## the gas-phase ligand exchange Mo(CH2CHCH2)Cp(CO)2 + SiH2I2 → MoCpI(CO)2 + SiH2ICH2CHCH2
r2SCAN-D4 on a saddle from the learned potential OrbMol-v2 results
remark: not checked against measurements; DFT didn't confirm this saddle
electronic energy change from the separated reactants to the transition structure on the singlet potential energy surface: 115.4 kJ mol⁻¹

## vapor-phase protolysis Ir(hfac)(CO)2 + HCOOH -> Ir(HCOO)(CO)2 + Hhfac, Hhfac: hexafluoroacetylacetone (enol), hfac: hexafluoroacetylacetonate
r2SCAN-D4 on a saddle from the learned potential OrbMol-v2 results
remark: not checked against measurements; DFT didn't confirm this saddle
electronic energy change from the separated reactants to the transition structure on the singlet potential energy surface: 10.4 kJ mol⁻¹

## the gas-phase ligand exchange RhF6 + Al(C2H5)3 → Rh(C2H5)F5 + Al(C2H5)2F
ωB97M-V on a saddle from the learned potential OrbMol-v2 results
remark: not checked against measurements; DFT didn't confirm this saddle
transition-state electronic energy relative to the separated reactants (quartet path): -259.0 kJ/mol

## the gas-phase ligand exchange PtF6 + SiH3N(CH3)2 → Pt(N(CH3)2)F5 + SiH3F
ωB97M-V on a saddle from the learned potential OrbMol-v2 results
remark: not checked against measurements; DFT didn't confirm this saddle; strong spin-orbit coupling is left out
triplet-path energy of transition state 1 of 2 relative to the isolated reactants (electronic, no ZPE): -201.7 kJ mol⁻¹

## gas-phase oxidative addition Cu(hfac) + HCl → CuH(hfac)Cl, hfac: hexafluoroacetylacetonate
r2SCAN-D4 on a saddle from the learned potential OrbMol-v2 results
remark: not checked against measurements; DFT didn't confirm this saddle
relative electronic energy of the TS, triplet path, referenced to infinitely separated reactants: 163.4 kJ mol⁻¹

## exchange reaction RhCl(PF3)2(g) + SiH(CH3)3(g) → RhH(PF3)2(g) + SiCl(CH3)3(g)
ωB97M-V on a saddle from the learned potential OrbMol-v2 results
remark: not checked against measurements; DFT didn't confirm this saddle
electronic energy of the transition state for step 1 of 2 on the singlet pathway relative to the separated reactants: -103.4 kJ mol⁻¹

## MoHF5 + H2 → MoH2F4 + HF (gas-phase protonolysis)
ωB97M-V on a saddle from the learned potential OrbMol-v2 results
remark: not checked against measurements; DFT didn't confirm this saddle
electronic energy change from the separated reactants to the transition structure on the singlet potential energy surface: 89.5 kJ mol⁻¹

## protolytic ligand substitution of ZrF4(g) with (CH3)2NNH2(g) that produces Zr(CH3N(CH3)NH)F3(g) and releases HF(g)
ωB97M-V on a saddle from the learned potential OrbMol-v2 results
remark: not checked against measurements; DFT didn't confirm this saddle
electronic energy change from the separated reactants to the transition structure on the singlet potential energy surface: 22.4 kJ mol⁻¹

## the gas-phase abstraction TaBr5 + GeH3 → TaBr4 + GeH3Br
ωB97M-V on a saddle from the learned potential OrbMol-v2 results
remark: not checked against measurements; DFT didn't confirm this saddle; strong spin-orbit coupling is left out
ΔE_el(TS) vs. isolated reactants for the S = 1/2 path: -55.9 kJ mol⁻¹

## CoCl2 + SiH2Cl2 → CoH(SiHCl2)Cl2 (gas phase, oxidative addition)
r2SCAN-D4 on a saddle from the learned potential OrbMol-v2 results
remark: not checked against measurements; DFT didn't confirm this saddle
transition-state electronic energy relative to the separated reactants (quartet path): 171.4 kJ/mol

## the gas-phase abstraction Ru(C2H5)Cp(CO)2 + O → Ru(CH3CH)Cp(CO)2 + OH
ωB97M-V on a saddle from the learned potential OrbMol-v2 results
remark: not checked against measurements; DFT didn't confirm this saddle
triplet-path energy of transition state 2 of 2 relative to the isolated reactants (electronic, no ZPE): -23.2 kJ mol⁻¹

## gas-phase protolysis Ti(N(CH3)2)2Cl2 + N2H4 → Ti(N(CH3)2)2(NH2NH)Cl + HCl
ωB97M-V on a saddle from the learned potential OrbMol-v2 results
remark: not checked against measurements; DFT didn't confirm this saddle
electronic energy of the transition state for step 2 of 2 on the singlet pathway relative to the separated reactants: 28.2 kJ mol⁻¹

## the gas-phase oxygen transfer Cu(acac) + N2O → CuO(acac) + N2, acac: acetylacetonate
r2SCAN-D4 on a saddle from the learned potential OrbMol-v2 results
remark: not checked against measurements; DFT didn't confirm this saddle; a far lower saddle may exist
electronic energy change from the separated reactants to the transition structure on the singlet potential energy surface: 75.1 kJ mol⁻¹

## the gas-phase protolysis Ru(Me-amd)2(CO)2 + HCl → Ru(Me-amd)Cl(CO)2 + HMe-amd, HMe-amd: N,N'-dimethylacetamidine, Me-amd: N,N'-dimethylacetamidinate
r2SCAN-D4 on a saddle from the learned potential OrbMol-v2 results
remark: not checked against measurements; DFT didn't confirm this saddle
electronic energy of the transition state for step 1 of 2 on the singlet pathway relative to the separated reactants: -5.5 kJ mol⁻¹

## exchange reaction RuF5(g) + Al(CH3)2Cl(g) → RuClF4(g) + Al(CH3)2F(g)
ωB97M-V on a saddle from the learned potential OrbMol-v2 results
remark: not checked against measurements; DFT didn't confirm this saddle
transition-state electronic energy relative to the separated reactants (quartet path, step 2 of 2): -212.7 kJ/mol